{"formula": "ZrNbMoIr", "sg": "F-43m, #216", "xc": "PBEsol+DMFT", "largest lasting moment of a d shell in the paramagnet [μB]": 0.066, "largest instantaneous moment of a d shell [μB]": 1.718}
{"formula": "InAl2NAs2", "sg": "P3m1, #156", "case": "(11-20)-oriented surface, 7.7 Å thick film", "xc": "DFT-LDA", "remark": "doubtful: it includes the strain energy of another functional's geometry", "surface energy [J/m²]": 0.77}
{"formula": "Sr2BiI", "case": "(11-20)-oriented film, roughly 10 angstroms thick, using the ordered phase's crystallographic axes", "xc": "BLYP", "electron affinity [eV]": 1.87}
{"formula": "MgLaCoAl2", "sg": "P4/mmm", "case": "neutral Al-on-La antisite, 30-atom cell, from the pure elements", "xc": "revTPSS", "remark": "doubtful: it includes the strain energy of another functional's geometry", "formation energy [eV]": 2.68}
{"formula": "C11b Cr2Al", "sg": "I4/mmm, #139", "case": "Al-site Ga, 1 in every 9 substituted", "xc": "OFR2", "remark": "doubtful: the average over energy may be far from the value at the Fermi level itself, and can even change the other way", "density of states within about 0.4 eV of the Fermi level [states/eV per atom]": 0.761}
{"formula": "RbLaTl2I6", "sg": "R3, #146", "case": "neutral La antisite on the Tl site (site 1 of 2), pure-element reservoirs, 30-atom supercell", "xc": "HSE06 hybrid DFT", "remark": "doubtful: it includes the strain energy of another functional's geometry", "formation energy [eV]": -0.18}
{"formula": "CuIn2PSe2", "sg": "I-4m2", "case": "(100) surface, 10.3 Å film", "xc": "MS0", "electron affinity [eV]": 4.36}
{"formula": "TiClI2", "sg": "Cmcm, #63", "xc": "rVV10", "remark": "doubtful: the moment doesn't fit the electron count, so bands are partly filled on this k-mesh", "density of states within about 0.4 eV of the Fermi level [states/eV per atom]": 1.007, "spin polarisation near the Fermi level [%]": 22.39, "largest spin moment on one atom [μB]": 0.147}
{"formula": "PtPd3Ga4", "sg": "R3, #146", "case": "Ga-site Al (next to 6 Ga, 6 Pd and 1 Pt), 1 in every 16 substituted", "xc": "HSE06 hybrid DFT", "substitution energy [eV]": -0.53}
{"formula": "TlNiO3", "sg": "Pnma, #62", "case": "(001)-oriented surface, 5.2 Å thick film", "xc": "HSE06 hybrid DFT", "theoretical band gap [eV]": 1.46}
{"formula": "Ga5ScN6", "sg": "C2/m, #12", "xc": "GLLB-SC", "mean electron effective mass [electron masses]": 0.40}
{"formula": "Sr2Rh4ZnSn3", "sg": "P-4m2, #115", "case": "Sn-site Al (5-fold site), 16.7% Al substitution", "xc": "r2SCAN meta-GGA", "density of states within about 0.4 eV of the Fermi level [states/eV per atom]": 0.428}
{"formula": "In2AlN3", "sg": "P-3m1, #164", "xc": "CHGNet 0.3.0 (machine-learned potential)", "volume [Å³ per atom]": 11.5}
{"formula": "LaAg3Zn2", "sg": "P6/mmm, #191", "case": "neutral missing Ag atom, 36-atom supercell", "xc": "GGA-PBEsol", "density of states within about 0.4 eV of the Fermi level [states/eV per atom]": 0.579}
{"formula": "AgRu", "sg": "R-3m, #166", "case": "(11-20)-oriented surface, 6.8 Å thick film", "xc": "r2SCAN meta-GGA", "density of states within about 0.2 eV of the Fermi level [states/eV per atom]": 1.099}
{"formula": "PdAu2Al6", "sg": "Immm, #71", "xc": "PET-OMat-S (machine-learned potential)", "lowest optical phonon at the zone centre (negative if imaginary) [cm⁻¹]": 52.14}
{"formula": "HfZr2TiS8", "sg": "Pm, #6", "case": "2D form, layer count 1", "xc": "rVV10", "hole mass (harmonic mean over directions) [m_e]": 0.246}
{"formula": "Ti2TeSe6", "sg": "C2/m, #12", "xc": "rVV10", "formation energy [eV per atom]": -0.68}
{"formula": "CaCrNiAs2", "sg": "I-4m2, #119", "case": "Cr-site Cu, 1 in every 5 substituted", "xc": "r²SCAN+rVV10", "remark": "doubtful: it includes the strain energy of another functional's geometry", "substitution energy [eV]": 0.71}
{"formula": "SbSe2", "sg": "C2/m", "case": "sheet, 4 layers", "xc": "LDA+SOC", "theoretical smallest direct gap [eV]": 0.808}
{"formula": "Hf8Sn", "sg": "I4/mmm, #139", "case": "(110)-oriented surface, 13.4 Å thick film", "xc": "r2SCAN meta-GGA", "work function [eV]": 4.11}
{"formula": "Be6SeS5", "sg": "P31m, #157", "xc": "PET-OMat-S+D3(BJ) (machine-learned potential)", "volume [Å³ per atom]": 15.6}
{"formula": "AlGaSi2O6", "sg": "P31m, #157", "xc": "GGA-PBEsol", "hole mass (harmonic mean over directions) [m_e]": 0.689, "energy of mixing from GaSiO3 and AlSiO3 in the P-31m structure [meV/atom]": -18.08}
{"formula": "Sc3Pd2Al2Ga2", "sg": "Pm, #6", "xc": "SevenNet-0 (machine-learned potential)", "elastic Debye temperature [K]": 243.8}
{"formula": "NiAl4", "sg": "I4/mmm", "case": "(110) surface, 7.8 Å film", "xc": "GGA-PBEsol", "surface energy [J/m²]": 1.44}
{"formula": "RhSbS3", "case": "Rh-site Ni in a sheet, 1 in every 8 substituted", "xc": "optPBE-vdW", "remark": "doubtful: it includes the strain energy of another functional's geometry", "substitution energy [eV]": 0.62}
{"formula": "Pd4AuSn", "sg": "C2/m", "case": "(100) surface, 16.7 Å film", "xc": "r2SCAN meta-GGA", "theoretical band gap [eV]": 0.00}
{"formula": "Ba2ZnAsBi", "sg": "P2_1/m, #11", "xc": "r2SCAN meta-GGA", "formation energy [eV per atom]": -1.04}
{"formula": "Cr6Rh5Pt", "sg": "Immm, #71", "case": "(001)-oriented surface, 5.6 Å thick film", "xc": "v2-sregTM", "remark": "doubtful: the cells may be in different spin or electronic states, so their differences needn't come from the stated change", "largest spin moment on one atom [μB]": 2.910}
{"formula": "Ca2Pt3PdAl4", "sg": "P-4m2, #115", "case": "Pt-site Au (4-fold site), 1 in every 12 substituted", "xc": "r²SCAN-L", "remark": "doubtful: it includes the strain energy of another functional's geometry", "substitution energy [eV]": 1.15}
{"formula": "Fr2TlAlF6", "sg": "Fm-3m, #225", "case": "Al-site Zn, 1 in every 4 substituted", "xc": "r2SCAN meta-GGA", "remark": "doubtful", "net spin moment of the cell [μB]": 0.250, "largest spin moment on one atom [μB]": 0.030}
{"formula": "LiNbOsSn", "sg": "F-43m, #216", "case": "(110)-oriented surface, 13.4 Å thick film", "xc": "vdW-DF3-opt1", "theoretical band gap [eV]": 0.00}